First-principles data

| compound | case | functional | remark | result |
|---|---|---|---|---|
| gaseous Zr(SiCl3)Cl3 | name: trichloro(trichlorosilyl)zirconium | binary-encounter-Bethe (BEB) theory on G0W0 levels//ωB97X-D3(BJ) | not checked against measurements | Maxwellian electron-impact ionization rate coefficient at T_e = 2 eV 4.9e-16 m³/s; Maxwellian electron-impact ionization rate coefficient at T_e = 3 eV 4.8e-15 m³/s; Maxwellian electron-impact ionization rate coefficient at T_e = 5 eV 3.5e-14 m³/s; Maxwellian electron-impact ionization rate coefficient at T_e = 10 eV 1.9e-13 m³/s |
| gaseous CoCl2(NMe3) | name: dichloro(trimethylamine)cobalt | binary-encounter-Bethe (BEB) theory on Hartree-Fock orbitals with an ωB97M-V threshold | not checked against measurements | Maxwellian electron-impact ionization rate coefficient at T_e = 2 eV 3.1e-16 m³/s; Maxwellian electron-impact ionization rate coefficient at T_e = 3 eV 2.9e-15 m³/s |
| gaseous Co(CO)(NO)(py) | name: carbonyl(nitrosyl)(pyridine)cobalt | binary-encounter-Bethe (BEB) theory on G0W0 levels//ωB97X-D3(BJ) | not checked against measurements; spin-contaminated | Maxwellian electron-impact ionization rate coefficient at T_e = 2 eV 1.1e-15 m³/s; Maxwellian electron-impact ionization rate coefficient at T_e = 3 eV 6.2e-15 m³/s; Maxwellian electron-impact ionization rate coefficient at T_e = 5 eV 3.3e-14 m³/s; Maxwellian electron-impact ionization rate coefficient at T_e = 10 eV 1.6e-13 m³/s |
| gaseous AuF | name: gold monofluoride | binary-encounter-Bethe (BEB) theory on G0W0 levels//ωB97X-D3(BJ) | not checked against measurements | Maxwellian electron-impact ionization rate coefficient at T_e = 2 eV 1.5e-16 m³/s; Maxwellian electron-impact ionization rate coefficient at T_e = 3 eV 1.4e-15 m³/s; Maxwellian electron-impact ionization rate coefficient at T_e = 5 eV 9.8e-15 m³/s; Maxwellian electron-impact ionization rate coefficient at T_e = 10 eV 5.2e-14 m³/s |
| gaseous BMe3(PH3) | name: trimethyl(phosphine)boron | binary-encounter-Bethe (BEB) theory on Hartree-Fock orbitals with an ωB97M-V threshold | not checked against measurements | Maxwellian electron-impact ionization rate coefficient at T_e = 2 eV 4e-16 m³/s; Maxwellian electron-impact ionization rate coefficient at T_e = 3 eV 3.3e-15 m³/s |
| gaseous TaH3 | name: tantalum trihydride | binary-encounter-Bethe (BEB) theory on Hartree-Fock orbitals with an ωB97M-V threshold | not checked against measurements | Maxwellian electron-impact ionization rate coefficient at T_e = 2 eV 4.2e-16 m³/s; Maxwellian electron-impact ionization rate coefficient at T_e = 3 eV 2.8e-15 m³/s; Maxwellian electron-impact ionization rate coefficient at T_e = 5 eV 1.5e-14 m³/s |
| gaseous RuH2(CO)3 | name: tricarbonyldihydridoruthenium | binary-encounter-Bethe (BEB) theory on Hartree-Fock orbitals with an ωB97M-V threshold | not checked against measurements | Maxwellian electron-impact ionization rate coefficient at T_e = 2 eV 2.7e-16 m³/s |
| gaseous InHBr2 | name: dibromohydridoindium | binary-encounter-Bethe (BEB) theory on G0W0 levels//ωB97X-D3(BJ) | not checked against measurements | Maxwellian electron-impact ionization rate coefficient at T_e = 2 eV 4.2e-16 m³/s; Maxwellian electron-impact ionization rate coefficient at T_e = 3 eV 3.5e-15 m³/s; Maxwellian electron-impact ionization rate coefficient at T_e = 5 eV 2.2e-14 m³/s; Maxwellian electron-impact ionization rate coefficient at T_e = 10 eV 1e-13 m³/s |
| gaseous Pt(CO)2(NH3) | name: amminedicarbonylplatinum | binary-encounter-Bethe (BEB) theory on G0W0 levels//ωB97X-D3(BJ) | not checked against measurements | Maxwellian electron-impact ionization rate coefficient at T_e = 2 eV 9.6e-16 m³/s; Maxwellian electron-impact ionization rate coefficient at T_e = 3 eV 5.7e-15 m³/s; Maxwellian electron-impact ionization rate coefficient at T_e = 5 eV 2.9e-14 m³/s; Maxwellian electron-impact ionization rate coefficient at T_e = 10 eV 1.3e-13 m³/s |
| gaseous VOCl3 | name: trichlorooxovanadium | binary-encounter-Bethe (BEB) theory on G0W0 levels//ωB97X-D3(BJ) | not checked against measurements | Maxwellian electron-impact ionization rate coefficient at T_e = 2 eV 1.8e-16 m³/s; Maxwellian electron-impact ionization rate coefficient at T_e = 3 eV 2e-15 m³/s; Maxwellian electron-impact ionization rate coefficient at T_e = 5 eV 1.6e-14 m³/s; Maxwellian electron-impact ionization rate coefficient at T_e = 10 eV 9.3e-14 m³/s |
| gaseous Si(SiH3) | name: (silyl)silicon | binary-encounter-Bethe (BEB) theory on G0W0 levels//ωB97X-D3(BJ) | not checked against measurements | Maxwellian electron-impact ionization rate coefficient at T_e = 2 eV 7.6e-16 m³/s; Maxwellian electron-impact ionization rate coefficient at T_e = 3 eV 4.5e-15 m³/s; Maxwellian electron-impact ionization rate coefficient at T_e = 5 eV 2.2e-14 m³/s; Maxwellian electron-impact ionization rate coefficient at T_e = 10 eV 8.9e-14 m³/s |
| gaseous AlMe2Ph | name: dimethyl(phenyl)aluminium | binary-encounter-Bethe (BEB) theory on G0W0 levels//ωB97X-D3(BJ) | not checked against measurements | Maxwellian electron-impact ionization rate coefficient at T_e = 2 eV 8.2e-16 m³/s; Maxwellian electron-impact ionization rate coefficient at T_e = 3 eV 6.1e-15 m³/s; Maxwellian electron-impact ionization rate coefficient at T_e = 5 eV 3.7e-14 m³/s; Maxwellian electron-impact ionization rate coefficient at T_e = 10 eV 1.8e-13 m³/s |
| gaseous V(SH)3 | name: tris(sulfanyl)vanadium | binary-encounter-Bethe (BEB) theory on G0W0 levels//ωB97X-D3(BJ) | not checked against measurements | Maxwellian electron-impact ionization rate coefficient at T_e = 2 eV 6.5e-16 m³/s; Maxwellian electron-impact ionization rate coefficient at T_e = 3 eV 4.9e-15 m³/s; Maxwellian electron-impact ionization rate coefficient at T_e = 5 eV 2.9e-14 m³/s; Maxwellian electron-impact ionization rate coefficient at T_e = 10 eV 1.3e-13 m³/s |
| gaseous TiF3(NMe2) | name: (dimethylamido)trifluorotitanium | binary-encounter-Bethe (BEB) theory on G0W0 levels//ωB97X-D3(BJ) | not checked against measurements | Maxwellian electron-impact ionization rate coefficient at T_e = 2 eV 1.6e-16 m³/s; Maxwellian electron-impact ionization rate coefficient at T_e = 3 eV 1.6e-15 m³/s; Maxwellian electron-impact ionization rate coefficient at T_e = 5 eV 1.3e-14 m³/s; Maxwellian electron-impact ionization rate coefficient at T_e = 10 eV 7.9e-14 m³/s |
| gaseous RhCp(CO)(NCMe) | name: (acetonitrile)(carbonyl)(cyclopentadienyl)rhodium | binary-encounter-Bethe (BEB) theory on G0W0 levels//ωB97X-D3(BJ) | not checked against measurements | Maxwellian electron-impact ionization rate coefficient at T_e = 2 eV 2.5e-15 m³/s; Maxwellian electron-impact ionization rate coefficient at T_e = 3 eV 1.2e-14 m³/s; Maxwellian electron-impact ionization rate coefficient at T_e = 5 eV 5.7e-14 m³/s; Maxwellian electron-impact ionization rate coefficient at T_e = 10 eV 2.4e-13 m³/s |
| gaseous GeCl2(OEt) | name: dichloro(ethoxo)germanium | binary-encounter-Bethe (BEB) theory on G0W0 levels//ωB97X-D3(BJ) | not checked against measurements | Maxwellian electron-impact ionization rate coefficient at T_e = 2 eV 3.3e-16 m³/s; Maxwellian electron-impact ionization rate coefficient at T_e = 3 eV 3e-15 m³/s; Maxwellian electron-impact ionization rate coefficient at T_e = 5 eV 2.2e-14 m³/s; Maxwellian electron-impact ionization rate coefficient at T_e = 10 eV 1.2e-13 m³/s |